First-principles data

HSE gives a (100) slab of SrCuZn<sub>3</sub> (space group Cmcm) (12.0 Å thick) (remark: doubtful: it includes the strain energy of another functional's geometry) a surface energy of 0.8 J/m². MEAM (force field) gives CrCo2 (space group Cmcm) a bulk modulus of 196 GPa. rev-vdW-DF2 predicts that a (100) slab of InAl<sub>2</sub>As<sub>3</sub> (space group Pmn2<sub>1</sub>) (4.1 Å thick) has an ionization potential of 5.5 eV. r2SCAN+rVV10 predicts that Pt<sub>Ni</sub> in NiZrGeAs (space group P4/nmm) (1-in-8 replacement) has a substitution energy of 0.3 eV. rVV10 gives Sn<sub>Pt</sub> in PtTe (space group R-3m) (25% Sn substitution) a density of states within about 0.4 eV of the Fermi level of 0.625 states/eV per atom. MACE-MPA-0 (machine-learned potential) predicts that Sc<sub>2</sub>Ag<sub>3</sub>Ga<sub>2</sub> (space group Cmmm) has a shear modulus (Hill average) of 31.62 GPa, a Young's modulus (Hill average) of 83.09 GPa, a Poisson's ratio (Hill average) of 0.314, a longitudinal speed of sound in a polycrystal of 4.064 km/s, a transverse speed of sound in a polycrystal of 2.116 km/s and an elastic Debye temperature of 266.2 K. r2SCAN+SOC predicts that a (110) slab of RuPtP (space group F-43m) (7.8 Å thick) has a work function of 4.8 eV. vdW-DF2 predicts that a (100) slab of HfNb<sub>2</sub>IrO<sub>8</sub> (space group Cmmm) (10.2 Å thick) has a work function of 5.6 eV.